Simulation summary

We ran r2SCAN on ordered CsHgI2.5Br0.5 (#5) (spin-restricted) and found that its calculated minimum direct energy gap is 2.25 eV.
We ran HSE06 on Nb2TiBr6 (#1) and found that its calculated minimum direct energy gap is 1.35 eV.
When Mn5Rb2O8 (#5) is calculated with r2SCAN, the calculated minimum direct energy gap is 1.89 eV.
We ran HSE06 on Al2Pb3O5Cl2 (#199) and found that its calculated minimum direct energy gap is 3.95 eV and its calculated Eg (with SOC) is 3.33 eV.